formula & case & theory & remark & result \\
\hline
α-cristobalite SiO$_{2}$(101) with 4.9 Q3 silanols (single Si-OH) per nm² & reaction O-SiMe3* + InMe3 → O-InMe2* + SiMe4 (inhibitor's displacement; following O-H* + SiMe3(NMe2) → O-SiMe3* + HNMe2; the grafted Si is bonded to one O of the surface), 1.63 nm² cell & ωB97M-V//r2SCAN+rVV10 & not checked against measurements & E$_{a}$ from the adsorbed state 2.29 eV; E$_{TS}$ − E(separated reactants) 1.35 eV; E$_{a}$,rev (from adsorbed products) 2.08 eV; overall energy barrier including desorption (largest rise from any state to a later one) 2.29 eV \\
otherwise H-terminated Ge(001)-(2×1) & reaction Si2H5* → SiH* + SiH4(g) (elimination from an adsorbed fragment; the group's SiH3 leaves with one of its own H atoms) at the two atoms of one dimer (Ge-Si2H5 and Ge-H), 2.56 nm² cell & rev-vdW-DF2//r2SCAN+rVV10 & not checked against measurements & activation energy relative to the initial point of the path 1.67 eV; E$_{a}$,rev (from adsorbed products) 0.08 eV; overall energy barrier including desorption (largest rise from any state to a later one) 1.81 eV \\
Si(100)-(2×1), with one H on each dimer atom & etch step (*Si)2Si(OH)2 + HF(g) → (*Si)SiF(OH)2 + *SiH (HF breaking the Si-Si back bond; once the site has reacted with 1 H2O), 1.18 nm² cell & ωB97M-V//r2SCAN+rVV10 with a CCSD(T) cluster correction & r2SCAN+rVV10 missed its lab check on barriers & E$_{a}$ from the adsorbed state 1.78 eV; E$_{TS}$ − E$_{separated}$ reactants 1.39 eV; reverse barrier 2.68 eV \\
bare TiN(100) & reaction HfCp(NMe2)3 → Hf(C5H5)(NMe2)2* + NMe2* (dissociative adsorption), 1.16 nm² cell & RPBE//r2SCAN+rVV10 & r2SCAN+rVV10 missed its lab check on barriers; crowded by its periodic images; its electronic state is in doubt & E$_{a}$ from the adsorbed state 0.67 eV; E$_{TS}$ − E(separated reactants) 2.35 eV; reverse barrier 1.28 eV; overall energy barrier (largest rise from any state to a later one) 2.35 eV \\
otherwise hydrogen-terminated Si(110) surface & reaction I* + H* → HI(g) (recombinative desorption) at two top atoms that surface each other across a trough (Si-I and Ge-H), 1.25 nm² cell & rev-vdW-DF2//r2SCAN+rVV10 & r2SCAN+rVV10 missed its lab check on barriers; no saddle was found & forward reaction barrier, E$_{a}$,fwd 2.79 eV \\
β-Si3N4(0001) with 6.0 OH and 6.0 NH per nm² & reaction OH* + aniline → NHPh* + H2O, 1.50 nm² cell & rev-vdW-DF2//r2SCAN+rVV10 & r2SCAN+rVV10 missed its lab check on barriers; the slab has a lower form & activation barrier relative to the adsorbed state 2.48 eV; energy of the transition state with respect to the separated reactants 1.78 eV \\
amorphous Al$_{2}$O$_{3}$ surface with an OH density of 7.2 nm⁻² & reaction OH* + iPrOH → OiPr* + H2O (iPrOH = isopropanol), 1.11 nm² cell & optB88-vdW//r2SCAN+rVV10 & r2SCAN+rVV10 missed its lab check on barriers; one patch of a glass that a learned potential made; the slab has a lower form & activation barrier relative to the adsorbed state 0.97 eV; energy of the transition state with respect to the separated reactants -0.29 eV \\